## triclinic ScBaNaGe2O7 (space group P-1), ion: Pb2+
r2SCAN with spin-orbit coupling, ΔSCF scaled to measurement results
A-band energy EA of Pb²⁺ in absorption: 4.92 eV